rhodium aluminide in Pm-3m, Ta diffusing by the vacancy mechanism, on Rh's site, paired with a vacancy of Rh
functional: r²SCAN
remark: not checked against measurements; an upper bound; activation energies built on it missed their lab check
3D migration barrier: 3.69 eV
highest saddle-point energy for solute jumps, relative to the most stable solute–vacancy pair: 3.00 eV

zirconium diboride in P6/mmm, Sn diffusing by the vacancy mechanism, on Zr's site, paired with a vacancy of Zr
functional: PBEsol on r²SCAN geometries
remark: not checked against measurements; activation energies built on it missed their lab check
migration barrier within the (001) plane: 5.30 eV
E_m (3D), upper bound: 8.80 eV
highest saddle-point energy for solute jumps, relative to the most stable solute–vacancy pair: 0.83 eV

calcium fluoride in Fm-3m, migration of the Ga_Ca–Vac_Ca pair, path: the lowest for long-range travel, charge -1
functional: HSE
remark: not checked against measurements
diffusion barrier: 1.64 eV

dimolybdenum carbide in Pbcn, Be diffusing by the vacancy mechanism, on Mo's site, paired with a vacancy of Mo, axes a < c < b
functional: RPBE on r²SCAN geometries
remark: not checked against measurements; activation energies built on it missed their lab check
diffusion barrier along [001]: 2.39 eV
upper-bound migration barrier for diffusion in the (010) plane: 2.69 eV
E_m (3D), upper bound: 2.85 eV
highest saddle-point energy for solute jumps, relative to the most stable solute–vacancy pair: 1.11 eV

tantalum hemicarbide in P-3m1, Fe diffusing interstitially
functional: optB86b-vdW on r²SCAN geometries
remark: not checked against measurements
migration barrier within the (001) plane: 2.51 eV
E_m (3D), upper bound: 3.60 eV
solution energy at the highest saddle point, relative to bulk Fe: 6.58 eV

diffusion of the interstitial O along the coincidence interface of C54 TiSi2(001) with N-terminated TiN(111), matched at 7:19 surface cells, rotated by 4.2°, TiN strained by -3.1% and -3.6%, with a the shortest axis and c the longest
functional: RPBE
remark: the same calculation in r2SCAN missed its lab check; an idealized interface; some host atoms leave their sites in the lowest form
diffusion barrier along [110]: 1.28 eV
migration energy in the plane, orthogonal to [110]: 1.28 eV
lowest-direction migration energy relative to bulk: 0.93 eV
migration barrier in the easiest direction minus the bulk's, plus the segregation energy: -1.47 eV

Si adatom on the WSi2(001) surface terminated by Si atoms (bulk space group C11b), ideal cut, lowest-energy termination
functional: RPBE
remark: the same calculation in r2SCAN missed its lab check on pure metals' adatoms; this ideal face wouldn't be stable in equilibrium
E_m: 1.04 eV

titanium disilicide in Cmcm, Fe diffusing by the vacancy mechanism, on Ti's site, paired with a vacancy of Ti, axes a < c < b
functional: PBEsol on r²SCAN geometries
remark: not checked against measurements; an upper bound; activation energies built on it missed their lab check
diffusion barrier along [100]: 4.02 eV
upper-bound migration barrier for diffusion in the (010) plane: 4.44 eV
highest saddle-point energy for solute jumps, relative to the most stable solute–vacancy pair: 3.01 eV

MoSi2 in I4/mmm, Cd migration by the vacancy mechanism, on Si's site, paired with a vacancy of Si
functional: RPBE on r²SCAN geometries
remark: not checked against measurements; activation energies built on it missed their lab check
migration barrier within the (001) plane: 0.76 eV
E_m (3D), upper bound: 1.59 eV
highest saddle-point energy for solute jumps, relative to the most stable solute–vacancy pair: 0.33 eV

Ta4N3 in I4/mmm, Re diffusing interstitially, vacancy-ordered rock-salt structure
functional: PBEsol on r²SCAN geometries
remark: not checked against measurements
3D migration barrier: 2.82 eV
solution energy at the highest saddle point, relative to bulk Re: 11.00 eV

diffusion of the interstitial Cu along the Σ7 (321)[-111] symmetric tilt grain boundary in rock-salt TiN
functional: r²SCAN
remark: not checked against measurements
diffusion barrier along [-111]: 2.41 eV

Ru in P63/mmc, Be migration by the vacancy mechanism, on Ru's site, paired with a vacancy of Ru
functional: RPBE on r²SCAN geometries
remark: not checked against measurements
3D migration barrier: 1.49 eV
highest saddle-point energy for solute jumps, relative to the most stable solute–vacancy pair: 0.65 eV
binding energy of the solute–vacancy pair (positive values mean binding): 0.17 eV